DFT results

According to PBEsol, the B5P2AsSb2 (1 0 0) surface in C2, #5 (7.7 Å film) has an electron affinity (EA) of 4.56 eV.
According to PBEsol, an Au_Cu center in HfCu4Al in F-43m, #216 (1 in 16) has an electronic DOS in a window of about ±0.4 eV centered on the Fermi energy of 0.444 states/eV per atom.
At the B1WC level, LN-type ZnSnO3 shows a calculated energy band gap of 2.94 eV. In experiments on ZnSnO3 (R3c), the band gap is 3.4 eV.
At the LDA level, MnAlSi in Pnma, #62 (remark: doubtful: it includes the strain energy of another functional's geometry) shows a formation energy from the elements of -0.40 eV atom⁻¹.
At the PBEsol level, the Co2NiB (1 0 0) surface in I-4, #82 (8.4 Å film) shows a calculated energy band gap of 0.00 eV.
At the mBEEF level, Sr2Pb4TeSe5 in C2, #5 (remark: doubtful: it includes the strain energy of another functional's geometry) shows a ΔE_mix vs. Immm SrPb2Te3 and Immm SrPb2Se3 of 9.488 meV/atom.
At the WC level, the (010) surface of TiNbAl6 in C2/m (9.5 Å film) (remark: doubtful: it includes the strain energy of another functional's geometry) shows a surface energy γ of 2.14 J m-2.
At the r2SCAN level, Au5Cu3Ni in Fmm2, #42 (remark: doubtful: it includes the strain energy of another functional's geometry) shows a ΔE_mix vs. I4/mmm Au5Cu4 and I4/mmm Au5Ni4 of -2.450 meV/atom.
At the HISS level, a Cl_P center in filled skutterudite YRu4P12 (1 in 24) shows an electronic DOS in a window of about ±0.4 eV centered on the Fermi energy of 0.074 states/eV per atom.
At the HSE06 level, a (110)-oriented slab of Ru4RhAl5 (about 9 Å thick ({310} on the underlying cubic axes)) shows a WF of 4.16 eV.
According to r2SCAN+rVV10, the Ru2CoNi2Al3 (11-20) surface in R3m, #160 (10.2 Å film) (remark: doubtful: it includes the strain energy of another functional's geometry) has a surface energy γ of 2.42 J m-2.
According to PBEsol, a N_C center (next to 3 Ta and 3 Ti) in TaTi2C3 in P-3m1, #164 (1 in 12) has a substitutional energy of -1.58 eV.
According to HISS, an isolated sheet of BSe in R3m, #160 (2 layers) has an electron affinity (EA) of 2.64 eV.
At the PBEsol+DMFT level, the Sc3RuPt2 (10-10) surface in P-3m1, #164 (3.9 Å film) shows a maximum dynamically screened moment of a d shell in the paramagnetic state of 0.079 Bohr magnetons, a largest unscreened (instantaneous) d-shell local moment of 1.469 Bohr magnetons and a quasiparticle mass enhancement 1/Z of 1.039.
According to LDA, the MgZn2S2Te (1 0 0) surface in Imm2, #44 (6.0 Å film) has an electron affinity (EA) of 3.64 eV.
At the PBEsol level, Y2GeSb in Cmcm, #63 shows a bulk modulus of 71 GPa.
At the HSE06 level, a Ta_V center (site 1 of 3) in NbV3O10 in Pm, #6 (16.7% Ta) shows a calculated widest band gap in the vicinity of the Fermi level of 3.214 eV and a calculated electronic gap between occupied and empty levels of 3.214 eV.
At the r2SCAN level, a Sc_Ca center in rock-salt CaO (1 in 16) (remark: doubtful: the moment doesn't fit the electron count, so bands are partly filled on this k-mesh) shows a calculated widest band gap in the vicinity of the Fermi level of 4.031 eV and a calculated electronic gap between occupied and empty levels of 0.000 eV. Experiment gives undoped CaO (Fm-3m) a band gap of 6.9 eV (direct, optical).
At the HSE06 level, a Cd_Zn center (site 1 of 6) in AgZn3InS5 in P1, #1 (1 in 12) shows a substitutional energy of 0.42 eV.
At the HSE06 level, a Pd_Cu center in MgCu2GeTe4 in I-42m, #121 (1 in 8) (remark: doubtful: it includes the strain energy of another functional's geometry) shows a substitutional energy of 0.51 eV.
According to PBEsol+DMFT, the TiRuFeAl (1 1 0) surface in F-43m, #216 (8.4 Å film) has a maximum dynamically screened moment of a d shell in the paramagnetic state of 1.396 Bohr magnetons, a largest unscreened (instantaneous) d-shell local moment of 2.143 Bohr magnetons and a quasiparticle mass enhancement 1/Z of 1.937.
According to HISS, a V_Sn[0] center in a sheet of SnTiO3 (30-atom cell) (remark: doubtful) has an ionization energy of 6.81 eV.
According to r2SCAN, the (11-20) surface of InMnGaF6 in P312 (5.4 Å film) has a calculated energy band gap of 3.39 eV.
At the r2SCAN+rVV10 level, Lu substituting for W (6-fold site) in La2W2O9 in P-1 (1 in 4) shows a net spin magnetic moment per cell of 3 Bohr magnetons and a maximum local spin moment of 0.776 Bohr magnetons.